1. Pt₉NiMn₂ (P3̄m1): PBEsol+DMFT largest local d moment surviving at long times in the paramagnet 3.894 Bohr magnetons, largest instantaneous d-shell moment m_inst 4.010 Bohr magnetons
2. MgNaSb (F4̄3m): PBEsol formation enthalpy -0.43 eV atom⁻¹
3. H₄NI phase III: rVV10 formation enthalpy -0.53 eV atom⁻¹ [expt.: H4NI (Fm-3m): formation enthalpy = -201.4 kJ/mol (298 K)]
4. Hg₃Mg₂S₄Te (R3m): PBEsol formation enthalpy -0.54 eV atom⁻¹